crystal, space group, method, formation enthalpy [eV/atom]
La4Te3, C2/m, r2SCAN+rVV10, -1.5